When a Cl atom (in Cl2In; bonded to In, and to Ta of the surface; one of 2 alike) of reacted InCl3 (split into Cl2In (on Ta) and Cl (on Ta)) on clean c-TaN(100) with a distorted structure (coverage 0.65 per nm²) is calculated with RPBE ΔSCF on r2SCAN+rVV10 geometries (remark: not checked against measurements; the thin slab distorts; the surface is metastable, as it has a lower form; the slab is probably too thin, so it may be 0.4 eV off; other products may be lower), the core-level Cl 2p3/2 binding-energy shift (relative to Cl bonded to In in gaseous InCl3, after adding the adsorbate-free surface's work function) is -3.91 eV.
When a Cl atom (bonded to Ti; one of 2 alike) of intact adsorbed TiCl4 on AlN(0001) with 0.75 F per top-layer Al atom (coverage 1.00 per nm²) is calculated with PBEsol ΔSCF on r2SCAN+rVV10 geometries (remark: not checked against measurements; the slab has an unscreened polarization field; a bond of the surface opens), the core-level Cl 2p3/2 binding-energy shift (relative to Cl bonded to Ti in gaseous TiCl4) is -0.97 eV.
We ran r2SCAN ΔSCF on r2SCAN+rVV10 geometries on a Cl atom (bonded to Si and Co of the surface; one of 2 alike) of intact adsorbed SnCl4 on bare CoSi2(111), ending in a Si-Co-Si trilayer (coverage 0.91 per nm²) (remark: not checked against measurements; partly dissociated, with a bond stretched by over 18%; at best metastable, as a reacted form is lower) and found that its core-level Cl 2p3/2 binding-energy shift (relative to Cl bonded to Sn in gaseous SnCl4, after adding the adsorbate-free surface's work function) is -2.14 eV, its initial-state part of the Cl 2p3/2 shift (relative to Cl bonded to Sn in gaseous SnCl4, after adding the adsorbate-free surface's work function) is 0.73 eV and its final-state (screening) part of the Cl 2p3/2 shift (relative to Cl bonded to Sn in gaseous SnCl4, after adding the adsorbate-free surface's work function) is -2.87 eV.
When a Cl atom (in Cl2MoO2; bonded to Mo; one of 2 alike) of reacted MoO2Cl2 (inserted into a surface Ge-Ge bond) on H-covered Ge(100)-p(2×1) with all dimers doubly occupied (one H per dimer Ge) (coverage 0.78 per nm²) is calculated with r2SCAN ΔSCF on r2SCAN+rVV10 geometries (remark: not checked against measurements; other products may be lower; less sure, as electrons probably drifted into a level that the hole pulls down), the core-level Cl 2p3/2 binding-energy shift (relative to Cl bonded to Mo in gaseous MoO2Cl2) is -3.71 eV and the final-state (screening) part of the Cl 2p3/2 shift (relative to Cl bonded to Mo in gaseous MoO2Cl2) is -2.07 eV.
We ran r2SCAN ΔSCF on r2SCAN+rVV10 geometries on a Cl atom (bonded to W, and to Al of the surface; Cl-W 2.47 Å, Cl-surface Al 2.34 Å; one of 2 alike) of intact adsorbed WCl6 on NiAl(110) (clean surface) (coverage 1.08 per nm²) (remark: not checked against measurements; partly dissociated, with a bond stretched by over 18%; may be in another magnetic state; at best metastable, as a reacted form is lower) and found that its core-level Cl 2p3/2 binding-energy shift (relative to Cl bonded to W in gaseous WCl6, after adding the adsorbate-free surface's work function) is -2.18 eV, its initial-state part of the Cl 2p3/2 shift (relative to Cl bonded to W in gaseous WCl6, after adding the adsorbate-free surface's work function) is -0.14 eV and its final-state (screening) part of the Cl 2p3/2 shift (relative to Cl bonded to W in gaseous WCl6, after adding the adsorbate-free surface's work function) is -2.04 eV.
When a Cl atom (in AlCl2; bonded to Al, and to Hf of the surface) of reacted AlCl3 (split into AlCl2 (on Hf and O) and Cl (on Hf)) on bare monoclinic HfO2(001) (coverage 0.95 per nm²) is calculated with r2SCAN ΔSCF on r2SCAN+rVV10 geometries (remark: not checked against measurements; the surface is metastable, as it has a lower form; other products may be lower), the core-level Cl 2p3/2 binding-energy shift (relative to Cl bonded to Al in gaseous AlCl3) is -2.02 eV, the initial-state part of the Cl 2p3/2 shift (relative to Cl bonded to Al in gaseous AlCl3) is -0.51 eV and the final-state (screening) part of the Cl 2p3/2 shift (relative to Cl bonded to Al in gaseous AlCl3) is -1.51 eV.
We ran HSE06 ΔSCF on r2SCAN+rVV10 geometries on a Cl atom (bonded to Sn; accepting 2 H bonds from O; one of 2 alike) of intact adsorbed SnCl2 on hydroxylated (0001) surface of α-Al2O3 with a bridging OH density of 15.3 nm⁻² (coverage 0.73 per nm²) (remark: not checked against measurements) and found that its core-level Cl 2p3/2 binding-energy shift (relative to Cl bonded to Sn in gaseous SnCl2) is -3.00 eV.
When a Cl atom (in ClH2Si; bonded to Si) of reacted SiH2Cl2 (split into ClH2Si (on As) and Cl (on Ga)) on In0.5Ga0.5As(110) (clean surface) (coverage 0.69 per nm²) is calculated with HSE06 ΔSCF on r2SCAN+rVV10 geometries (remark: not checked against measurements; the alloy is an ordered stand-in; other products may be lower), the core-level Cl 2p3/2 binding-energy shift (relative to Cl bonded to Si in gaseous SiH2Cl2) is -1.61 eV.
When a Cl atom (bonded to Al; one of 3 alike) of intact adsorbed AlCl3 on α-cristobalite SiO2(101) with 4.9 Si-H per nm² (coverage 0.61 per nm²) is calculated with r2SCAN ΔSCF on r2SCAN+rVV10 geometries (remark: not checked against measurements), the core-level Cl 2p3/2 binding-energy shift (relative to Cl bonded to Al in gaseous AlCl3) is -2.02 eV, the initial-state part of the Cl 2p3/2 shift (relative to Cl bonded to Al in gaseous AlCl3) is -1.24 eV and the final-state (screening) part of the Cl 2p3/2 shift (relative to Cl bonded to Al in gaseous AlCl3) is -0.78 eV.
We ran r2SCAN ΔSCF on r2SCAN+rVV10 geometries on a Cl atom (in Cl4H3N2Si2; bonded to Si; one of 4 alike) of the adsorbed product of the step N-Si(SiCl3)Cl2* + N2H4 → N-Si(SiCl3)Cl(NHNH2)* + HCl (earlier: Si2Cl6 binds at N-H and loses Cl as HCl; SiCl3 = trichlorosilyl) on β-Si3N4(0001) slab terminated by 6.0 NH2 and 6.0 NH per square nanometer of surface (coverage 0.67 per nm²) (remark: not checked against measurements; the product may have lower forms) and found that its core-level Cl 2p3/2 binding-energy shift (relative to Cl bonded to Si in gaseous Si2Cl6) is -1.81 eV, its initial-state part of the Cl 2p3/2 shift (relative to Cl bonded to Si in gaseous Si2Cl6) is -1.02 eV and its final-state (screening) part of the Cl 2p3/2 shift (relative to Cl bonded to Si in gaseous Si2Cl6) is -0.79 eV.
We ran PBEsol ΔSCF on r2SCAN+rVV10 geometries on a Cl atom (bonded to Ta, and to Ni of the surface; Cl-Ta 2.44 Å, Cl-surface Ni 2.31 Å) of intact adsorbed TaCl5 on bare NiSi(010), in the setting Pnma, whose b is the shortest axis (coverage 0.89 per nm²) (remark: not checked against measurements; the thin slab distorts; the surface is metastable, as it has a lower form; at best metastable, as a reacted form is lower) and found that its core-level Cl 2p3/2 binding-energy shift (relative to Cl bonded to Ta in gaseous TaCl5, a mean over 5 such atoms, after adding the adsorbate-free surface's work function) is -2.38 eV.
When a Cl atom (in AlCl2; bonded to Al, and to Zr of the surface; accepting an H bond from O) of the adsorbed product of the step O-H* + AlCl3 → O-AlCl2* + HCl on surface-hydroxylated m-ZrO2(001) (7.5 OH_br/nm²) (coverage 0.93 per nm²) is calculated with PBEsol ΔSCF on r2SCAN+rVV10 geometries (remark: not checked against measurements; the product may have lower forms), the core-level Cl 2p3/2 binding-energy shift (relative to Cl bonded to Al in gaseous AlCl3) is -2.85 eV.